At the r²SCAN level, KCuC$_{2}$ (potassium copper carbide) (P4/mmm, tetragonal) shows an average electron effective mass of 0.52 m_0.
At the HISS+SOC level, the Ta-Ru-Ir-Co compound TaRuIrCo (Pmmm, orthorhombic) shows a theoretical energy band gap of 0.0 eV.
According to PET-OMAD-S (machine-learned potential), half-Heusler TiIrSb (F-43m) has a V/N of 19 Å^3/atom.
According to MS2, Ta3In (P4/mmm) has a V/N of 18 Å^3/atom.
According to PBEsol, AlGa$_{3}$P$_{3}$As (Amm2, orthorhombic) has a V/N of 21 Å^3/atom.
At the AM05 level, the Mo-W compound MoW$_{3}$ (P4/mmm, tetragonal) shows a theoretical energy band gap of 0.0 eV.
At the LDA level, the Rh-Pt-Al compound RhPt$_{4}$Al$_{5}$ (P4/mmm, tetragonal) shows an average DOS within approximately ±0.2 eV of the Fermi level of 0.392 states/eV per atom.
According to r²SCAN, Mg$_{4}$NbBiN$_{6}$ (magnesium niobium bismuth nitride) (Cm, monoclinic) has a mean bond length between the Nb site and its 4 nearest neighbours of 1.959 angstrom.